1. tetragonal Sr2ZnIrO6 (I4/m): DFT (r2SCAN) V<sub>zz</sub>(Sr) -4.42 ×10²¹ V/m², strontium electric field gradient (EFG) asymmetry parameter 0.00, Sr quadrupolar coupling magnitude 32.6 MHz, highest pure quadrupole resonance frequency of strontium 5.43 MHz, V<sub>zz</sub>(Zn) 1.60 ×10²¹ V/m², zinc electric field gradient (EFG) asymmetry parameter 0.00
2. triclinic C<sub>15</sub>H<sub>11</sub>NO<sub>3</sub> (P-1, #2): r2SCAN+rVV10 mean atoms-in-molecules (AIM) basin volume for C 9.6 Å³, mean atoms-in-molecules (AIM) basin volume for H 5.7 Å³, mean atoms-in-molecules (AIM) basin volume for O 17.0 Å³, mean atoms-in-molecules (AIM) basin volume for N 10.9 Å³
3. tetragonal Zr<sub>2</sub>Co<sub>2</sub>Pt (P4/mbm, #127): DFT (r2SCAN) stiffness matrix element C<sub>11</sub> 237 GPa, stiffness matrix element C<sub>12</sub> 121 GPa, stiffness matrix element C<sub>13</sub> 133 GPa, stiffness matrix element C<sub>33</sub> 206 GPa, stiffness matrix element C<sub>44</sub> 76.9 GPa, stiffness matrix element C<sub>66</sub> 67.5 GPa
4. C15H10N2OS (P-1): r2SCAN+rVV10 m*<sub>DOS</sub> (electrons) 4.0 m_e, effective density of states at the conduction band edge at room temperature 2e+20 per cm³, energy offset of the second conduction band from the first 0.14 eV, m<sub>h</sub>* 4.0 m_e, hole DOS effective mass 4.8 m_e, effective DOS N<sub>v</sub> (T = 300 K) 2.6e+20 per cm³
5. Mg3Ir2In3 (P-62m): DFT (r2SCAN) In quadrupolar coupling magnitude 210 MHz, highest pure quadrupole resonance frequency of indium 32.4 MHz
6. tetragonal Hf<sub>2</sub>ZrAl (P4/mmm, #123): DFT (r2SCAN) color coordinate L* 81, redness (a*) -1, b* coordinate in CIELAB colour space 1, C*<sub>ab</sub> 2
7. rhombohedral Sr<sub>7</sub>CaMnTi<sub>7</sub>O<sub>24</sub> (R3m, #160): r2SCAN+U energy separation to the next valence band of the same spin 0.00 eV
8. orthorhombic Fr<sub>2</sub>PdAs<sub>2</sub> (Cmcm, #63): r2SCAN+rVV10 mean atoms-in-molecules (AIM) basin volume for Fr 42.2 Å³, mean atoms-in-molecules (AIM) basin volume for Pd 22.5 Å³, mean atoms-in-molecules (AIM) basin volume for As 33.2 Å³
9. ZnIn14Ga (Cmmm): DFT (r2SCAN) imaginary dielectric function ε<sub>2</sub> (interband only) at 0.5 eV 80, imaginary dielectric function ε<sub>2</sub> (interband only) at 0.75 eV 50, imaginary dielectric function ε<sub>2</sub> (interband only) at 1 eV 36, imaginary dielectric function ε<sub>2</sub> (interband only) at 1.25 eV 36, imaginary dielectric function ε<sub>2</sub> (interband only) at 1.5 eV 37, imaginary dielectric function ε<sub>2</sub> (interband only) at 2 eV 14
10. NiRuIn2 (P4/mmm): DFT (r2SCAN) bulk modulus K 160 GPa
11. orthorhombic LiPuHfS<sub>4</sub> (Imma, #74): DFT (r2SCAN) electron effective mass m* 0.43 m_e
12. Ce2PS (I41/amd): DFT (r2SCAN) average net Bader charge per Ce atom 1.63 e, average net Bader charge per P atom -1.80 e, average net Bader charge per S atom -1.46 e